At the GGA-PBEsol level, ordered Mo0.5W0.5GeSi (space group C2/m) shows a resistivity at 300 K of 20.0 μΩ cm.
At the GGA-PBEsol level, Y4Ir3Pd (space group P4/mmm) shows a resistivity at 300 K of 10.6 μΩ cm.
At the GGA-PBEsol level, Pt2CuIn (space group I4/mmm) shows a resistivity at 300 K of 3.6 μΩ cm.
According to GGA-PBEsol, Zr2ZnAl (space group Cmmm) has a resistivity at 300 K of 30.7 μΩ cm.
According to r²SCAN, LaTa2Ge2 (space group I4/mmm) has a resistivity at 300 K of 15.9 μΩ cm.
According to r²SCAN, Rh2Cu3Al3 (space group P-62m) has a resistivity at 300 K of 12.9 μΩ cm.
According to GGA-PBEsol, TaWZr2C4 (space group P2/m) has a resistivity at 300 K of 31.7 μΩ cm.
At the r²SCAN level, InGeAlTe3 (space group P3m1) shows a resistivity at 300 K of 103.9 μΩ cm.
At the r²SCAN level, Ni2CuIn (space group P4/mmm) shows a resistivity at 300 K of 7.7 μΩ cm.
At the GGA-PBEsol level, Sc3PdGa3Ge2 (space group P-62m) shows a resistivity at 300 K of 51.7 μΩ cm.
According to GGA-PBEsol, Ti4C2AsP (space group P-6m2) (at the lattice parameters of Ti4C2SbP) has a resistivity at 300 K of 48.3 μΩ cm.
At the GGA-PBEsol level, Ca2Al2In (space group Immm) shows a resistivity at 300 K of 28.8 μΩ cm.
At the GGA-PBEsol level, HfMoC (space group Fmmm) shows a resistivity at 300 K of 42.2 μΩ cm.
According to r²SCAN, Ca2Au (space group I4/mmm) has a resistivity at 300 K of 13.0 μΩ cm.
At the r²SCAN level, CoNiCuAl3 (space group P3m1) (under biaxial strain of -1.6% in the (11-20) plane) shows a resistivity at 300 K of 8.0 μΩ cm.
At the r²SCAN level, MgHf4InC2 (space group P-6m2) shows a resistivity at 300 K of 17.6 μΩ cm.
At the r²SCAN level, SrAl2 (space group P4/nmm) (remark: doubtful) shows a resistivity at 300 K of 49.5 μΩ cm.
At the r²SCAN level, Zr4PtGe (space group I422) shows a resistivity at 300 K of 93.2 μΩ cm.
According to r²SCAN, Pt5Zn (space group P4/mmm) has a resistivity at 300 K of 17.4 μΩ cm.
According to r²SCAN, ordered V2In0.5Ga0.5C (space group P-6m2) has a resistivity at 300 K of 27.9 μΩ cm.
At the GGA-PBEsol level, ScPdNiIn (space group F-43m) shows a resistivity at 300 K of 17.6 μΩ cm.
According to GGA-PBEsol, HfInSe (space group P4/nmm) has a resistivity at 300 K of 21.4 μΩ cm.
At the r²SCAN level, TaTiC (space group P31m) shows a resistivity at 300 K of 106.8 μΩ cm.
At the GGA-PBEsol level, Nb3VC2Si2 (space group Pm) shows a resistivity at 300 K of 28.3 μΩ cm.
At the GGA-PBEsol level, A15 Zr3Sn (space group Pm-3n) (remark: doubtful) shows a resistivity at 300 K of 87.3 μΩ cm.
At the GGA-PBEsol level, ordered Hf0.5Ti0.5B2 (space group P6/mmm) shows a resistivity at 300 K of 5.7 μΩ cm.
According to GGA-PBEsol, Sc3Ru2Cu (space group Cmmm) has a resistivity at 300 K of 9.8 μΩ cm.
At the GGA-PBEsol level, LaAu2Zn3 (space group P6/mmm) shows a resistivity at 300 K of 30.1 μΩ cm.
According to GGA-PBEsol, V2C (space group P-31m) has a resistivity at 300 K of 33.1 μΩ cm.
According to GGA-PBEsol, Nb2TiMo (space group Fm-3m) (at the lattice parameters of Nb2WMo) has a resistivity at 300 K of 20.3 μΩ cm.
At the r²SCAN level, MgScCu4 (space group F-43m) shows a resistivity at 300 K of 13.4 μΩ cm.
According to GGA-PBEsol, ZrNbSe4 (space group I-4m2) (ε_[001] = -1.5%, uniaxial) has a resistivity at 300 K of 124.5 μΩ cm.